Computed values

Q: What does transition-state theory on rev-vdW-DF2//r2SCAN+rVV10 give for the reaction C8H20NSi* → CH2* + C7H18NSi* at a full inhibitor layer of butyl(dimethylamino)dimethylsilane (bound by SiMe2(nBu)(NMe2) → SiC8H20N* + ½ H2; 1.9 per nm²) on clean (0001) facet of Ru (1.57 nm² cell) (remark: r2SCAN+rVV10 missed its lab check on layers' densities and losses; faster ways of decomposing weren't searched; the product can fall back, so it assumes a further step that takes 1 s; the products may lie far above their lowest places; with estimated vibrations)?
A: The log10(net TOF / s⁻¹) at 150 °C, without competing reactions is 4.2, the log10(net TOF / s⁻¹) at 250 °C, without competing reactions is 3.3, the log10(net TOF / s⁻¹) at 350 °C, without competing reactions is 2.6 and the log10(net TOF / s⁻¹) at 450 °C, without competing reactions is 2.1.

Task: estimate the transition-state theory on r2SCAN+rVV10 result for (1-ethyl-1,4-cyclohexadiene)(ethylbenzene)ruthenium adsorbed on a-WO3 with 4.1 OH/nm² (W native oxide model) (1.46 nm² cell) (remark: not checked against measurements; an electron probably moves on adsorption; crowded by its periodic images; one patch of a glass that a learned potential made; the adsorbed molecule is an ion).
Answer: Arrhenius desorption activation energy of the intact molecule at 250 °C 1.09 eV, log10 of the attempt frequency for molecular desorption in s⁻¹ at 250 °C 17.9, log10 of the rate coefficient for molecular desorption in s⁻¹ at 150 °C 4.8, log10 of the rate coefficient for molecular desorption in s⁻¹ at 250 °C 7.4, log10 of the rate coefficient for molecular desorption in s⁻¹ at 350 °C 9.0 and log10 of the rate coefficient for molecular desorption in s⁻¹ at 450 °C 10.2

Task: estimate the HSE06-D3(BJ)//r2SCAN+rVV10 result for the reaction O-[C5H13O2Si]* + MoCl5 → O-MoCl4* + [C5H13O2Si]Cl* at a full inhibitor layer of trimethoxy(propyl)silane (bound by Si(nPr)(OMe)3 + H* → SiC5H13O2* + CH4O; 2.3 per nm²), less one molecule per cell, on hydroxylated monoclinic ZrO2(-111), with 4.5 bridging OH per nm² (1.33 nm² cell) (remark: not checked against measurements; an unconfirmed saddle; other bonds change too).
Answer: transition-state energy relative to the separated reactants -1.03 eV and barrier height measured from the adsorbed state 0.86 eV

Q: What does transition-state theory on r2SCAN+rVV10 give for bis(1-dimethylamino-2-propoxo)copper adsorbed on TiN (100), bare (1.78 nm² cell) (remark: not checked against measurements; the adsorbed molecule has a nearly broken bond)?
A: The Arrhenius desorption activation energy of the intact molecule at 250 °C is 4.31 eV, the log10 of the attempt frequency for molecular desorption in s⁻¹ at 250 °C is 20.0, the log10 of the rate coefficient for molecular desorption in s⁻¹ at 150 °C is -31.4, the log10 of the rate coefficient for molecular desorption in s⁻¹ at 250 °C is -21.5, the log10 of the rate coefficient for molecular desorption in s⁻¹ at 350 °C is -14.9 and the log10 of the rate coefficient for molecular desorption in s⁻¹ at 450 °C is -10.1.

Task: estimate the transition-state theory on rev-vdW-DF2//r2SCAN+rVV10 result for HfCl4 adsorbed on a full inhibitor layer of ethanol (bound by EtOH + OH* → C2H5O* + H2O; 3.4 per nm²), less one molecule per cell, on amorphous MoO3 with an OH density of 4.1 nm⁻², as a model of native Mo oxide (1.46 nm² cell) (remark: not checked against measurements; one patch of a glass that a learned potential made; with estimated vibrations).
Answer: Arrhenius desorption activation energy of the intact molecule at 250 °C 1.34 eV, log10 of the rate coefficient for molecular desorption in s⁻¹ at 150 °C 1.8, log10 of the rate coefficient for molecular desorption in s⁻¹ at 250 °C 4.9 and log10 of the rate coefficient for molecular desorption in s⁻¹ at 350 °C 6.9

Task: estimate the r2SCAN+rVV10 result for the reaction Ru(EtCp)2 → RuC14H17* + H* (Ru(EtCp)2 = bis(ethylcyclopentadienyl)ruthenium) at a full inhibitor layer of aniline (bound by aniline → C6H6N* + H*; 1.4 per nm²), less one molecule per cell, on dried a-SiO2 with strained, exposed Si sites and 1.4 free OH/nm² (1.45 nm² cell) (remark: an unconfirmed saddle; one patch of a glass that a learned potential made; the slab has a lower form).
Answer: reacting H-O distance at the transition state 2.20 Å, reacting C-Si distance at the transition state 1.92 Å, reacting O-Si distance at the transition state 2.46 Å and reacting C-H distance at the transition state 1.11 Å

Task: estimate the r2SCAN+rVV10 result for the reaction O-H* + Si3H8 → O-SiH(SiH3)2* + H2 on a-HfO2 with an OH site density of 6.7 sites/nm² (1.19 nm² cell) (remark: one patch of a glass that a learned potential made).
Answer: H-H separation at the saddle point (bond formed in the reaction) 1.36 Å, Si–O separation at the saddle point for the bond that forms 1.71 Å, d_TS(O–H) of the bond cleaved in the reaction 1.04 Å, d_TS(Si–H) of the bond cleaved in the reaction 2.48 Å, lower bound on the imaginary frequency of the transition state 84 cm-1 and zero-point energy difference between the transition state and the separated reactants -0.01 eV

Task: estimate the r2SCAN+rVV10 result for the reaction Hf(OiPr)4 → C12H27HfO4* + H* (by C-H scission; Hf(OiPr)4 = tetraisopropoxohafnium) at a full inhibitor layer of aniline (bound by aniline → C6H6N* + ½ H2; 2.7 per nm²) on bare W(110) (1.48 nm² cell).
Answer: Bader atomic charge of the C atom taking part in the reaction, at the transition state -0.21 e and Bader atomic charge of the H atom taking part in the reaction, at the transition state -0.15 e

Task: estimate the r2SCAN+rVV10 result for (cyclopentadienyl)indium adsorbed on a full inhibitor layer of (dimethylamino)trimethylsilane (bound by SiMe3(NMe2) + H* → SiC3H9* + C2H7N; 2.7 per nm²) on a-Al2O3 with an OH site density of 7.2 sites/nm² (1.11 nm² cell) (remark: not checked against measurements; one patch of a glass that a learned potential made; the slab has a lower form).
Answer: energy change on adsorption of the intact molecule (negative if bound) -0.59 eV

Task: estimate the transition-state theory on r2SCAN+rVV10 result for HfCl4 adsorbed on a full inhibitor layer of butanethiol (bound by BuSH → C4H9S* + ½ H2; 5.7 per nm²), less one molecule per cell, on clean (111) facet of Ir (1.59 nm² cell, gas at 10 Pa) (remark: not checked against measurements; with estimated vibrations).
Answer: log10 of the equilibrium fractional coverage by the intact molecule at 250 °C, ignoring reactions -3.6

Q: What does r2SCAN+rVV10 give for MoO2Cl2 adsorbed on a full inhibitor layer of butylphosphonic acid (bound by BuPO3H2 → PC4H10O3* + ½ H2; 4.8 per nm²) on bare Pt(111) (1.67 nm² cell)?
A: The shortest oxygen–hydrogen distance, from the molecule to an inhibitor is 1.61 Å, the shortest molybdenum–oxygen distance, from the molecule to an inhibitor is 2.15 Å, the precursor Mo height relative to the top of the undisturbed layer (highest heavy atom) is 1.2 Å and the net Bader charge on the adsorbed molecule is -0.07 e.

Task: estimate the HSE06-D3(BJ)//r2SCAN+rVV10 result for the reaction O-H* + HfCl4 → O-HfCl3* + HCl at a full inhibitor layer of butanethiol (bound by BuSH + OH* → C4H9S* + H2O; 5.8 per nm²), less one molecule per cell, on hydroxyl-covered hexagonal La2O3(0001) (OH coverage 10.0 nm⁻²) (1.20 nm² cell) (remark: not checked against measurements; from a constrained structure, not a true saddle; the slab has a lower form; the surface has many forms, and lower ones may exist; the true top may be higher).
Answer: transition-state energy relative to the separated reactants -0.35 eV, barrier height measured from the adsorbed state 0.32 eV and change in transition-state energy due to the inhibitor (inhibited − uninhibited, most favorable site on each) 2.40 eV

Task: estimate the rev-vdW-DF2//r2SCAN+rVV10 result for the reaction MoO2Cl2 → MoOCl2* + O* at a full inhibitor layer of butanethiol (bound by BuSH → C4H9S* + H*; 4.4 per nm²) on NiSi(010) (bare, space group Pnma, shortest axis b) (1.13 nm² cell) (remark: not checked against measurements; from a constrained structure, not a true saddle; the slab has a lower form).
Answer: transition-state energy relative to the separated reactants 0.34 eV and change in transition-state energy due to the inhibitor (inhibited − uninhibited, most favorable site on each) 1.98 eV

Q: What does r2SCAN+rVV10 give for the reaction Ru(C6H6)(chd·H)* + H2 → Ru(chd·H)(H2)* + C6H6 (with the co-reactant's H-H bond parted) on Si(100)-(2×1), with one H on each dimer atom, carrying the product of Si-H* + Ru(C6H6)(chd) → Si-Ru(C6H6)(chd·H)* (1.18 nm² cell) (remark: not checked against measurements; a higher saddle may lie on the way; a lower path may exist)?
A: The barrier height measured from the adsorbed state is 0.94 eV and the transition-state energy relative to the separated reactants is 0.87 eV.

Task: estimate the transition-state theory on rev-vdW-DF2//r2SCAN+rVV10 result for the reaction N-H* + Hf(OtBu)4 → N-Hf(OtBu)3* + tBuOH (Hf(OtBu)4 = tetrakis(tert-butoxo)hafnium) on amorphous Si3N4 with 4.3 F and 4.3 NH per nm² (1.16 nm² cell, gas at 10 Pa) (remark: not checked against measurements; its edge-sharing tetrahedra may be unusually reactive; one patch of a glass that a learned potential made; the slab has a lower form).
Answer: E_a,des of the gaseous product at 250 °C (Arrhenius) 0.56 eV and log10 k in s⁻¹ for the product desorption step at 250 °C 12.5

Task: estimate the transition-state theory on r2SCAN+rVV10 result for the reaction Ru(tmm)(CO)3 → Ru(CO)3* + tmm* (Ru(tmm)(CO)3 = tricarbonyl(trimethylenemethane)ruthenium) at a full inhibitor layer of butanoic acid (bound by nPrCOOH → C4H7O2* + ½ H2; 6.1 per nm²) on bare Cu(111) (1.48 nm² cell, gas at 10 Pa) (remark: not checked against measurements; a surface atom is drawn up, over an unknown barrier; from a constrained structure, not a true saddle; its electronic state is in doubt; the inhibitors move aside, over an unknown barrier; with estimated vibrations).
Answer: Arrhenius activation energy at 250 °C, relative to the adsorbed state 3.82 eV, log10 of the prefactor of the reaction from the adsorbed state in s⁻¹ at 250 °C 13.3, log10 of the surface reaction rate constant relative to the adsorbed state, k in s⁻¹, T = 250 °C -23.5 and log10 of the reactive sticking coefficient at 250 °C -38.3

Task: estimate the transition-state theory on optB88-vdW//r2SCAN+rVV10 result for the reaction Ru(tmm)(CO)3 → Ru(tmm)(CO)2* + CO* (Ru(tmm)(CO)3 = tricarbonyl(trimethylenemethane)ruthenium) at a full inhibitor layer of butanethiol (bound by BuSH → C4H9S* + ½ H2; 5.0 per nm²) on Mo(110)-(2×1)-O (0.5 ML, threefold hollow sites) (1.82 nm² cell, gas at 10 Pa) (remark: not checked against measurements; a higher saddle may lie on the way; with estimated vibrations).
Answer: Arrhenius activation energy at 250 °C, relative to the adsorbed state 3.16 eV, log10 of the surface reaction rate constant relative to the adsorbed state, k in s⁻¹, T = 250 °C -18.1, log10(k_−1/s⁻¹) for the reverse step at 250 °C -1.2 and log10 of the reactive sticking coefficient at 250 °C -29.7

Q: What does r2SCAN+rVV10 give for the reaction O-H* + Ru(tmm)(CO)3 → O-Ru(CO)3(tmm·H)* (Ru(tmm)(CO)3 = tricarbonyl(trimethylenemethane)ruthenium) at a full inhibitor layer of 3-hexyne (bound by hexyne + H* → C6H11*; 2.8 per nm²), less one molecule per cell, on wurtzite CoO(0001) with 5.7 bridging OH per nm² (a model of cobalt's native oxide) (1.40 nm² cell)?
A: The Bader atomic charge of the O atom taking part in the reaction, at the transition state is -1.18 e, the Bader atomic charge of the H atom taking part in the reaction, at the transition state is 0.33 e, the Bader atomic charge of the Ru atom taking part in the reaction, at the transition state is 1.06 e and the Bader atomic charge of the C atom taking part in the reaction, at the transition state is -0.26 e.

Task: estimate the transition-state theory on optB88-vdW//r2SCAN+rVV10 result for the reaction Ru(tmm)(CO)3 → Ru(tmm)(CO)2* + CO* (Ru(tmm)(CO)3 = tricarbonyl(trimethylenemethane)ruthenium) at a full inhibitor layer of (dimethylamino)trimethylsilane (bound by SiMe3(NMe2) → SiC4H12N* + CH3*; 1.1 per nm²) on bare W-terminated WC(0001) (0.88 nm² cell, gas at 10 Pa) (remark: not checked against measurements; the product can fall back, so it assumes a further step that takes 1 s; with estimated vibrations).
Answer: log10(net TOF / s⁻¹) at 150 °C, without competing reactions 2.4, log10(net TOF / s⁻¹) at 250 °C, without competing reactions 2.0 and log10(net TOF / s⁻¹) at 350 °C, without competing reactions 1.8

Q: What does r2SCAN+rVV10 give for MoOCl4 adsorbed on Si0.5Ge0.5(100):OH,H with OH on Si and H on Ge in each dimer, alternating sides along the row (1.22 nm² cell) (remark: an electron probably moves on adsorption; one random arrangement of the alloy)?
A: The d_min(Cl_molecule–H_surface) is 2.21 Å and the maximum adsorption-induced Mo–Cl bond stretching in the molecule is 4 %.

Task: estimate the transition-state theory on rev-vdW-DF2//r2SCAN+rVV10 result for the reaction HfCl4 → HfCl3* + Cl* at a full inhibitor layer of butanethiol (bound by BuSH → C4H9S* + ½ H2; 6.5 per nm²) on NiAl (110), bare (0.92 nm² cell, gas at 10 Pa) (remark: not checked against measurements; an inhibitor lifts off the surface, over an unknown barrier; from a constrained structure, not a true saddle; includes a rearrangement of the surface; its electronic state is in doubt; the final products' energy is unknown; the inhibitors move aside, over an unknown barrier; with estimated vibrations).
Answer: log10(net TOF / s⁻¹) at 150 °C, without competing reactions -34.7, log10(net TOF / s⁻¹) at 250 °C, without competing reactions -28.1 and log10(net TOF / s⁻¹) at 350 °C, without competing reactions -23.6

Task: estimate the optB88-vdW//r2SCAN+rVV10 result for the reaction Ru(cymene)(chd·H)* + H2 → RuH(cymene)* + chd·H2 on amorphous Ta2O5 with an OH density of 4.7 nm⁻² and an adsorbed O-Ru(cymene)(chd·H)* left by O-H* + Ru(cymene)(chd) (1.27 nm² cell) (remark: not checked against measurements; one patch of a glass that a learned potential made; other bonds change too; the slab has a lower form).
Answer: reaction energy from the separated reactants to the adsorbed products 0.35 eV, ΔE_rxn (separated reactants → separated products) 0.61 eV and ΔE_des (gaseous product) 0.26 eV